Calculated properties

| compound | space group | method | remark | bulk modulus [GPa] |
|---|---|---|---|---|
| CaPbSSe | R3m | PET-OMAD-S (machine-learned potential) | - | 51 |
| Ba₂TaNO₃ | Cmcm | SevenNet-0 (machine-learned potential) | - | 88 |
| Au₃VSSe₃ | R3m | PET-OMAD-S+D3(BJ) (machine-learned potential) | - | 40 |
| Mo₃Ru₂Ni | P6̄m2 | HSEsol | - | 307 |
| TiNbC | R3̄m | SevenNet-0 (machine-learned potential) | - | 144 |
| InNi₂Ga | P4/mmm | HSE06 | - | 145 |
| HfPdNiAl | P63mc | MACE-MPA-0 (machine-learned potential) | - | 155 |
| LaScSe₃ | Pnma | PET-OMat-S+D3(BJ) (machine-learned potential) | - | 64 |
| HfTiNbC3 | I4mm | SevenNet-l3i5 (machine-learned potential) | - | 261 |
| Bi₄SSeTe₄ | Pm | PET-OMAD-S+D3(BJ) (machine-learned potential) | - | 47 |
| MgSc2Cu | P4/mmm | MACE-MPA-0 (machine-learned potential) | - | 56 |
| HfAuCu₄ | F4̄3m | HSE06 | - | 153 |
| KTlPdCl3Br | Pm | LC-ωPBE+SOC | - | 13 |
| WMoNi₂ | Pm | PBEsol | - | 275 |
| ZnGa₂Se₂ | R3̄m | PBEsol | - | 21 |
| Cd4HgSe5 | I-4 | Stillinger-Weber (force field) | - | 53 |
| VPd2Ag | P4/mmm | PET-OMat-S (machine-learned potential) | - | 133 |
| Pt₈Cu | I4/mmm | PET-OMat-S (machine-learned potential) | - | 229 |
| Na₂YAgBr₆ | R3 | MACE-MPA-0 (machine-learned potential) | - | 11 |
| In₃AlAs₂Bi₂ | P3m1 | PET-OMat-S (machine-learned potential) | - | 38 |
| LaYGaGe | Amm2 | MACE-MPA-0 (machine-learned potential) | - | 61 |
| Co₃PtNi₂ | P3m1 | PBEsol | - | 239 |
| Cd₃Zn₂Se₂S₂Te | Imm2 | PBEsol | - | 56 |
| CaAgO₂ | C2/m | MACE-MPA-0 (machine-learned potential) | doubtful | 87 |
| CoFePt2 | I-4m2 | PET-OMat-S (machine-learned potential) | not the ground state | 132 |
| Co₂Al₂Si | P3̄m1 | HISS | - | 192 |
| W₂TaMo₃ | Cmm2 | EAM (force field) | - | 269 |
| K2PbSnAs2 | P3m1 | PBEsol | - | 25 |
| CaLa₂GeN | P4/mmm | PET-MAD-S 1.6 (machine-learned potential) | - | 74 |
| La₅YIn₂N₂ | I4/mmm | HSE06 | - | 74 |
| CoRuAu₂ | I4̄m2 | PBEsol | - | 205 |
| Hg₂GeSiAs₄ | I4̄ | PET-OMat-S (machine-learned potential) | - | 54 |